Calculated properties

## bare Ge(100), with buckled dimers (p(2×2)), surface Ge atom (bonded to 3 Ge, and to N of the adsorbate; 0.4 Å below the adsorbate-free surface's top heavy atom) beside the adsorbed product of the step SiH(NMe2)3 → SiH(NMe2)2* + NMe2*, coverage 0.78 per nm²
r2SCAN ΔSCF on r2SCAN+rVV10 geometries results
remark: its lab check passed, but had no case like this; a 3p hole stands in for the 3d one; the product may have lower forms
core-level Ge 3d5/2 binding energy (from the vacuum level of the adsorbate-free surface, calibrated to one measured line): 33.78 eV
core-level Ge 3d5/2 binding-energy shift (relative to the substrate's own line): -0.02 eV
initial-state part of the Ge 3d5/2 shift (relative to the substrate's own line): -0.21 eV
final-state (screening) part of the Ge 3d5/2 shift (relative to the substrate's own line): 0.19 eV